Calculated properties

With r2SCAN+rVV10, we obtain for the Au(111)/1L-PdSe2 contact an unrelaxed work of separation W_sep of 0.803 J m⁻², an interfacial separation d_int of 2.54 Å, a work function Φ of the contact of 5.30 eV and a vacuum level shift on adding the 2D layer of -0.588 eV.

With r2SCAN+rVV10, we obtain for the Zr(10-10)/1L-MoSSe (Se side down) contact an unrelaxed work of separation W_sep of 1.69 J m⁻², an interfacial separation d_int of 2.28 Å, a work function Φ of the contact of 3.92 eV and a vacuum level shift on adding the 2D layer of 1.19 eV.

With r2SCAN+rVV10, we obtain for monolayer MoSSe (Se side down) on Sb(01-12) an unrelaxed work of separation W_sep of 0.354 J m⁻², an interfacial separation d_int of 3.59 Å, a work function Φ of the contact of 4.30 eV and a vacuum level shift on adding the 2D layer of 0.787 eV.

With r2SCAN+rVV10, we obtain for the Bi(0001)/1L-GaSe contact an unrelaxed work of separation W_sep of 0.228 J m⁻², an interfacial separation d_int of 3.46 Å, a work function Φ of the contact of 4.08 eV and a vacuum level shift on adding the 2D layer of -0.0736 eV.

Calculations on the VTe2/1L-PdSe2 contact with r2SCAN+rVV10 yield an unrelaxed work of separation W_sep of 0.282 J m⁻², an interfacial separation d_int of 3.35 Å, a work function Φ of the contact of 4.83 eV and a vacuum level shift on adding the 2D layer of 0.0695 eV.

Calculations on the RhTe2/1L-GeS contact with r2SCAN+rVV10 yield an unrelaxed work of separation W_sep of 0.356 J m⁻², an interfacial separation d_int of 3.17 Å, a work function Φ of the contact of 5.17 eV and a vacuum level shift on adding the 2D layer of -0.243 eV.

Calculations on monolayer SnO on Pt(111) with r2SCAN+rVV10 (remark: the sheet didn't stay whole) yield an unrelaxed work of separation W_sep of 2.48 J m⁻², an interfacial separation d_int of 2.21 Å, a work function Φ of the contact of 5.87 eV and a vacuum level shift on adding the 2D layer of -1.86 eV.

Calculations on the VTe2/1L-Sb2Te3 contact with r2SCAN+rVV10 yield an unrelaxed work of separation W_sep of 0.276 J m⁻², an interfacial separation d_int of 3.60 Å, a work function Φ of the contact of 4.83 eV and a vacuum level shift on adding the 2D layer of -0.0801 eV.

With r2SCAN+rVV10, we obtain for the HfN(100)/1L-WSSe (S side down) contact an unrelaxed work of separation W_sep of 1.38 J m⁻², an interfacial separation d_int of 2.81 Å, a work function Φ of the contact of 2.24 eV and a vacuum level shift on adding the 2D layer of 1.57 eV.

Calculations on monolayer PdS2 on Pt(110) with r2SCAN+rVV10 (remark: the sheet didn't stay whole) yield an unrelaxed work of separation W_sep of 2.07 J m⁻², an interfacial separation d_int of 2.04 Å, a work function Φ of the contact of 5.38 eV and a vacuum level shift on adding the 2D layer of -0.412 eV.

With r2SCAN+rVV10, we obtain for the In(101)/1L-WSi2N4 contact an unrelaxed work of separation W_sep of 0.311 J m⁻², an interfacial separation d_int of 3.54 Å, a work function Φ of the contact of 3.93 eV and a vacuum level shift on adding the 2D layer of -0.302 eV.